First-principles data

Crystal, System, Method, Remark, Result
perovskite SrTiO3 with 4 Ba for Sr in 8 formula units, "one quasi-random cell, (001) film at +2% biaxial strain, space group Ama2", DFT-LDA, not checked against measurements; for one orientation of the dopants, elastic strain energy relative to the stress-free state 34.0 meV per formula unit; ⟨σ_∥⟩ (tension positive) 4.3 GPa
an intermediate of the gas-phase protolysis NbI5 + N2H4 → Nb(NH2NH)I4 + HI, "singlet, whose only reacting bonds are the old H-N and the new Nb-N", ωB97M-V//ωB97X-D3(BJ), not checked against measurements, "H(298 K) − ΣH(free reactants, 298 K) -66.0 kJ mol⁻¹"
Fe adatom on a free-standing h-BN monolayer with a 21.8° 5-7 grain boundary with N-N bonds, -, rev-vdW-DF2 on r²SCAN+rVV10 geometries, the same calculation in r2SCAN+rVV10 missed its lab check, "E_sheet + E_free atom − E_sheet+atom at the most stable site 1.80 eV; saddle-point energy for passing through, measured from the free-atom limit 0.47 eV; most favourable site energy, adatom on the perfect sheet taken as zero -1.50 eV; transition-state energy for passing through the sheet, relative to an adatom on the pristine sheet 0.76 eV"
Σ67 (337)[1-10] symmetric tilt grain boundary in fluorite CoSi2, -, DFT (r2SCAN), not checked against measurements; may include another fault beside the boundary; a lower structure may exist; may depend on the cell's size, work of separation of the interface 3.20 J m-2
"Si(100)-(2×1), with one H on each dimer atom, after replacing 6.8 H per nm² by Br", "removal of one surface atom as SiBr4(g), 1.18 nm² cell", RPBE//r²SCAN+rVV10, not checked against measurements; an upper bound, "energy of removal at the most favourable site found, using surface ligands where any are needed 4.17 eV"
F at the Rh(111)/TaN(0001) coincidence interface with Ta-terminated WC-type TaN, "solute coverage 1 atom per 1.00 nm², 16:13 coincidence cell, 13.9° rotation, TaN strained 1.5% and 1.5%", RPBE, "the same calculation in r2SCAN missed its lab check; an idealized interface, with no sites tried inside the TaN; the conductor would break within itself first", "effect of solute on work of separation, per solute atom, Rice-Wang (positive = cohesion-enhancing, negative = embrittling), Rh-side fracture surface carrying the solute -0.90 eV"
product complex of the gas-phase reaction HfCpCl3 + SiH(OSiH3)3 → HfHCpCl2 + SiCl(OSiH3)3, singlet; second reactant: a molecular model of a hydride; surface modeled: silica, ωB97M-V//ωB97X-D3(BJ), not checked against measurements, "H(298 K) − ΣH(free reactants, 298 K) 37.7 kJ mol⁻¹"
SiO2 on Si0.75Ge0.25(001) strained to Si, O atom (bonded to 2 Si at 1.64 Å with an angle of 133°; 2.3 Å from the defect's centre; 0.4 Å into the amorphous SiO2 from the interface) at a regular Si-Si bond (charge 0; 1.4 Å into the Si0.75Ge0.25 from the interface) in a stack, HSE06 ΔSCF, atoms' shifts narrowly missed their lab check; one small model of the interface; the alloy is an ordered stand-in; atoms move off their sites, O 1s BE shift vs. the same atom without the defect 0.65 eV